Simulation summary

Calculations on a two-dimensional (2D) nanosheet of TiZnAs<sub>2</sub>S<sub>8</sub> (C2) (2 layers) with rev-vdW-DF2 yield an electron affinity of 5.77 eV.